Computed values

TiW2Ge3Si3 (space group Cm) | DFT (PBEsol) | mean distance from the Ti site to its 10 nearest neighbours 2.669 Å
platinum palladium titanium germanide PtPdTi2Ge4 (space group Pm, monoclinic) | DFT (PBE) | mean distance from the Ti site to its 10 nearest neighbours 2.791 Å